| Formula | Space group | System | Theory | Remark | Density of states within about 0.2 eV of the Fermi level [states/eV per atom] |
|---|---|---|---|---|---|
| tetragonal Na5PF2 | P4/mmm, tetragonal | at 3 GPa | PBE+D3(BJ) | doubtful | 0.088 |
| orthorhombic In3AlN2Sb2 | Cmm2, orthorhombic | - | r²SCAN | - | 0.247 |